Calculated properties

r2SCAN+rVV10 run on bare θ-TaN(0001), ending in Ta, C atom (in C6MoO6; bonded to O and Mo; one of 2 alike) of reacted Mo(CO)6 (split into C5MoO5 (on Ta) and CO (on Ta)), coverage 1.12 per nm² (remark: the surface is metastable, as it has a lower form; other products may be lower) finished: bonded C–O distance = 1.14 Å, bonded C–Mo distance = 2.05 Å, height h above the top non-H atom of the adsorbate-free slab = 3.9 Å
r2SCAN meta-GGA run on ferroelectric orthorhombic HfO2, pair made of a carbon atom occupying an oxygen lattice site and a magnesium atom occupying a hafnium lattice site, defect charge -1, O site with CN = 3, C1 point symmetry finished: d(C–O) at the defect = 1.431 Å, net spin magnetic moment = 1 μB
r2SCAN+rVV10 run on pristine monoclinic ZrO2(-111), C atom (bonded to O and W, and to O of the surface) of intact adsorbed W(CO)6, coverage = 0.75/nm2 finished: bonded C–O distance = 1.27 Å, bonded C–W distance = 2.22 Å, C–O bond length to the surface = 1.32 Å, height h above the top non-H atom of the adsorbate-free slab = 1.2 Å